Within HSE06, Ga incorporated on the Si sublattice in α-quartz SiO2 (N↑ − N↓ equivalent to 1 μB at q = 0 and 0 μB at q = -1) (remark: such values missed their lab check) is found to have an emission bandwidth at 0 K for electron capture by a center of charge 0 of 0.72 eV.
Re incorporated on the Ga sublattice in zinc blende GaAs [F-43m] (N↑ − N↓ equivalent to 1 μB at q = +1 and 0 μB at q = 0) was studied in DD-r2SCAN (remark: such values missed their lab check), where its emission bandwidth at 0 K for electron capture by a center of charge +1 equals 0.10 eV and its luminescence band width at 0 K for capture of a hole by the defect with charge 0 equals 0.10 eV.
Within HSE06, an O vacancy in hafnon (HfSiO4) (N↑ − N↓ equivalent to 0 μB at q = -2 and 1 μB at q = -3) (remark: the spin is unsure; such values missed their lab check) is found to have a luminescence band width at 0 K for capture of a hole by the defect with charge -3 of 0.55 eV.
Within HISS, S incorporated on the Si sublattice in 4H-SiC [P6_3mc] (Si site with quasi-cubic stacking, spin magnetic moments of 0 μB in the 0 charge state and 1 μB in the -1 charge state, with the 0 state in a metastable atomic configuration) (remark: such values missed their lab check) is found to have a luminescence band width at 0 K for capture of a hole by the defect with charge -1 of 0.50 eV.